1. orthorhombic TiNb2TaCo4Si4 [Pmm2]: DFT (PBEsol) (remark: doubtful: the cell and its end members may not have kept one structure) mixing energy relative to Ti3TaCo4Si4 and Nb3TaCo4Si4 in the Pmm2 structure 11.35 meV atom⁻¹